First-principles data

r2SCAN predicts that BaMg6Ge2 (P4/mmm) has a free-carrier plasma energy without interband screening of 4.52 eV, a lowest principal unscreened plasma frequency of 4.24 eV, a lowest plasmon energy of 11.77 eV, a Q_LSP (−ε′/ε″) at 633 nm of 0.34, a solar absorptance of an opaque sample of 36 % and a visible light transmission (VLT) through a 10 nm film of 17 %.
r2SCAN predicts that U2N2S (P-3m1) has a free-carrier plasma energy without interband screening of 1.02 eV, a lowest principal unscreened plasma frequency of 0.25 eV, a lowest plasmon energy of 13.85 eV, a solar absorptance of an opaque sample of 67 %, a visible light transmission (VLT) through a 10 nm film of 60 % and a width of the hyperbolic frequency range of 0.00 eV.